{"formula": "isolated slab with 6 metal-atom layers built from bulk P21/c ZrO2 in the (001) orientation", "case": "2×1 cell, bare, doped with 1 Mg for Zr and 1 O vacancy per 54 Å² cell, dopants in the outermost cation layer", "xc": "r2SCAN+rVV10", "remark": "not checked against measurements", "layer-resolved mean bond-vector change on doping, cation layer 1 from the dopant side [Å]": 0.49, "layer-resolved mean bond-vector change on doping, cation layer 2 from the dopant side [Å]": 0.23, "layer-resolved mean bond-vector change on doping, cation layer 3 from the dopant side [Å]": 0.06, "layer-resolved mean bond-vector change on doping, cation layer 4 from the dopant side [Å]": 0.03, "layer-resolved mean bond-vector change on doping, cation layer 5 from the dopant side [Å]": 0.01, "layer-resolved mean bond-vector change on doping, cation layer 6 from the dopant side [Å]": 0.01}
{"formula": "free-standing α-Al2O3(0001) slab (corundum, R-3c) with 7 cation layers", "case": "indexed on a 4.8 × 4.8 × 13.0 Å cell, 2×2 cell, bare, doped with 1 Y for Al per 78 Å² cell, dopants in the second cation layer", "xc": "r2SCAN+rVV10", "remark": "not checked against measurements", "layer-resolved mean bond-vector change on doping, cation layer 1 from the dopant side [Å]": 0.12, "layer-resolved mean bond-vector change on doping, cation layer 2 from the dopant side [Å]": 0.07, "layer-resolved mean bond-vector change on doping, cation layer 3 from the dopant side [Å]": 0.03, "layer-resolved mean bond-vector change on doping, cation layer 4 from the dopant side [Å]": 0.01, "layer-resolved mean bond-vector change on doping, cation layer 5 from the dopant side [Å]": 0.00, "layer-resolved mean bond-vector change on doping, cation layer 6 from the dopant side [Å]": 0.00}
{"formula": "a free-standing (101) film of 6 cation layers cut from tetragonal (P42/nmc) Hf0.5Zr0.5O2", "case": "indexed on a 3.6 × 3.6 × 5.2 Å cell, Hf and Zr in alternate planes, bare, doped with 1 Ti for Hf per 45 Å² cell, dopants in the second cation layer", "xc": "r2SCAN+rVV10", "remark": "not checked against measurements", "layer-resolved mean bond-vector change on doping, cation layer 1 from the dopant side [Å]": 0.27, "layer-resolved mean bond-vector change on doping, cation layer 2 from the dopant side [Å]": 0.18, "layer-resolved mean bond-vector change on doping, cation layer 3 from the dopant side [Å]": 0.09, "layer-resolved mean bond-vector change on doping, cation layer 4 from the dopant side [Å]": 0.03, "layer-resolved mean bond-vector change on doping, cation layer 5 from the dopant side [Å]": 0.01, "layer-resolved mean bond-vector change on doping, cation layer 6 from the dopant side [Å]": 0.01}
{"formula": "unsupported ultrathin film of rutile-phase TiO2 (P42/mnm) consisting of 6 cation planes parallel to (110)", "case": "2×1 cell, bare, doped with 2 Y for Ti and 1 O vacancy per 38 Å² cell, dopants in the outermost cation layer", "xc": "r2SCAN+rVV10", "remark": "not checked against measurements; includes a lasting rearrangement of the host", "layer-resolved mean bond-vector change on doping, cation layer 1 from the dopant side [Å]": 1.11, "layer-resolved mean bond-vector change on doping, cation layer 2 from the dopant side [Å]": 0.28, "layer-resolved mean bond-vector change on doping, cation layer 3 from the dopant side [Å]": 0.10, "layer-resolved mean bond-vector change on doping, cation layer 4 from the dopant side [Å]": 0.05, "layer-resolved mean bond-vector change on doping, cation layer 5 from the dopant side [Å]": 0.03, "layer-resolved mean bond-vector change on doping, cation layer 6 from the dopant side [Å]": 0.01}
{"formula": "unsupported 6-cation-layer (111) slab cleaved from ferroelectric o-Hf0.5Zr0.5O2 (Pca21)", "case": "polar axis c, Hf and Zr in alternate planes, 1×2 cell, with 2 × (OH⁻ added on the positive face and H⁺ added on the negative face), doped with 2 Y for Hf and 1 O vacancy per 91 Å² cell, dopants in the outermost cation layer at the polarization's positive face", "xc": "r2SCAN+rVV10", "remark": "not checked against measurements; includes a lasting rearrangement of the host", "dopant-induced mean bond-vector change of cation layer 1 (layers counted from the polarization's positive face) [Å]": 0.37, "dopant-induced mean bond-vector change of cation layer 2 (layers counted from the polarization's positive face) [Å]": 0.07, "dopant-induced mean bond-vector change of cation layer 3 (layers counted from the polarization's positive face) [Å]": 0.02, "dopant-induced mean bond-vector change of cation layer 4 (layers counted from the polarization's positive face) [Å]": 0.00, "dopant-induced mean bond-vector change of cation layer 5 (layers counted from the polarization's positive face) [Å]": 0.00, "dopant-induced mean bond-vector change of cation layer 6 (layers counted from the polarization's positive face) [Å]": 0.00}
{"formula": "free-standing β-Ga2O3 (100) slab (C2/m phase) with 6 cation layers", "case": "indexed on a 12.2 × 3.0 × 5.8 Å cell, 2×1 cell, bare, doped with 2 N for O and 1 O vacancy per 35 Å² cell, dopants in the outermost cation layer", "xc": "r2SCAN+rVV10", "remark": "not checked against measurements", "layer-resolved mean bond-vector change on doping, cation layer 1 from the dopant side [Å]": 0.65, "layer-resolved mean bond-vector change on doping, cation layer 2 from the dopant side [Å]": 0.06, "layer-resolved mean bond-vector change on doping, cation layer 3 from the dopant side [Å]": 0.01, "layer-resolved mean bond-vector change on doping, cation layer 4 from the dopant side [Å]": 0.00, "layer-resolved mean bond-vector change on doping, cation layer 5 from the dopant side [Å]": 0.00, "layer-resolved mean bond-vector change on doping, cation layer 6 from the dopant side [Å]": 0.00}
{"formula": "isolated slab with 6 metal-atom layers built from bulk P21/c ZrO2 in the (001) orientation", "case": "2×1 cell, bare, doped with 1 Sr for Zr and 1 O vacancy per 54 Å² cell, dopants in the outermost cation layer", "xc": "r2SCAN+rVV10", "remark": "not checked against measurements", "layer-resolved mean bond-vector change on doping, cation layer 1 from the dopant side [Å]": 0.69, "layer-resolved mean bond-vector change on doping, cation layer 2 from the dopant side [Å]": 0.29, "layer-resolved mean bond-vector change on doping, cation layer 3 from the dopant side [Å]": 0.12, "layer-resolved mean bond-vector change on doping, cation layer 4 from the dopant side [Å]": 0.06, "layer-resolved mean bond-vector change on doping, cation layer 5 from the dopant side [Å]": 0.04, "layer-resolved mean bond-vector change on doping, cation layer 6 from the dopant side [Å]": 0.03}
{"formula": "a free-standing (110) film of 6 cation layers cut from rutile (P42/mnm) GeO2", "case": "2×1 cell, bare, doped with 2 Sc for Ge and 1 O vacancy per 36 Å² cell, dopants in the middle layers", "xc": "r2SCAN+rVV10", "remark": "not checked against measurements", "mean doping-induced bond-vector change in cation layer 1 from the surface, averaged over both faces [Å]": 0.01, "mean doping-induced bond-vector change in cation layer 2 from the surface, averaged over both faces [Å]": 0.04, "mean doping-induced bond-vector change in cation layer 3 from the surface, averaged over both faces [Å]": 0.32}
{"formula": "unsupported ultrathin film of rutile-phase TiO2 (P42/mnm) consisting of 6 cation planes parallel to (110)", "case": "2×1 cell, bare, doped with 1 Ba for Ti and 1 O vacancy per 38 Å² cell, dopants in the outermost cation layer", "xc": "r2SCAN+rVV10", "remark": "not checked against measurements", "layer-resolved mean bond-vector change on doping, cation layer 1 from the dopant side [Å]": 1.16, "layer-resolved mean bond-vector change on doping, cation layer 2 from the dopant side [Å]": 0.16, "layer-resolved mean bond-vector change on doping, cation layer 3 from the dopant side [Å]": 0.07, "layer-resolved mean bond-vector change on doping, cation layer 4 from the dopant side [Å]": 0.03, "layer-resolved mean bond-vector change on doping, cation layer 5 from the dopant side [Å]": 0.01, "layer-resolved mean bond-vector change on doping, cation layer 6 from the dopant side [Å]": 0.01}
{"formula": "isolated slab with 6 metal-atom layers built from bulk P21/c ZrO2 in the (-111) orientation", "case": "bare, doped with 1 Ce for Zr per 44 Å² cell, dopants in the second cation layer", "xc": "r2SCAN+rVV10", "remark": "not checked against measurements", "layer-resolved mean bond-vector change on doping, cation layer 1 from the dopant side [Å]": 0.05, "layer-resolved mean bond-vector change on doping, cation layer 2 from the dopant side [Å]": 0.11, "layer-resolved mean bond-vector change on doping, cation layer 3 from the dopant side [Å]": 0.03, "layer-resolved mean bond-vector change on doping, cation layer 4 from the dopant side [Å]": 0.01, "layer-resolved mean bond-vector change on doping, cation layer 5 from the dopant side [Å]": 0.01, "layer-resolved mean bond-vector change on doping, cation layer 6 from the dopant side [Å]": 0.00}
{"formula": "isolated slab with 6 metal-atom layers built from bulk P21/c Hf0.5Zr0.5O2 in the (-111) orientation", "case": "Hf and Zr in alternate planes, with 2 H2O taken up on each face, doped with 2 La for Hf and 1 O vacancy per 44 Å² cell, dopants in the second cation layer at the face with the higher vacuum level before doping", "xc": "r2SCAN+rVV10", "remark": "not checked against measurements; sensitive to the arrangement of H", "average change in bond vectors upon doping, cation layer 1 counted from the side whose vacuum level is higher before doping [Å]": 0.52, "average change in bond vectors upon doping, cation layer 2 counted from the side whose vacuum level is higher before doping [Å]": 0.55, "average change in bond vectors upon doping, cation layer 3 counted from the side whose vacuum level is higher before doping [Å]": 0.17, "average change in bond vectors upon doping, cation layer 4 counted from the side whose vacuum level is higher before doping [Å]": 0.08, "average change in bond vectors upon doping, cation layer 5 counted from the side whose vacuum level is higher before doping [Å]": 0.04, "average change in bond vectors upon doping, cation layer 6 counted from the side whose vacuum level is higher before doping [Å]": 0.03}
{"formula": "a free-standing (110) film of 6 cation layers cut from rutile (P42/mnm) TiO2", "case": "2×1 cell, bare, doped with 1 Ca for Ti and 1 O vacancy per 38 Å² cell, dopants in the outermost cation layer", "xc": "r2SCAN+rVV10", "remark": "not checked against measurements", "layer-resolved mean bond-vector change on doping, cation layer 1 from the dopant side [Å]": 1.12, "layer-resolved mean bond-vector change on doping, cation layer 2 from the dopant side [Å]": 0.17, "layer-resolved mean bond-vector change on doping, cation layer 3 from the dopant side [Å]": 0.06, "layer-resolved mean bond-vector change on doping, cation layer 4 from the dopant side [Å]": 0.03, "layer-resolved mean bond-vector change on doping, cation layer 5 from the dopant side [Å]": 0.02, "layer-resolved mean bond-vector change on doping, cation layer 6 from the dopant side [Å]": 0.01}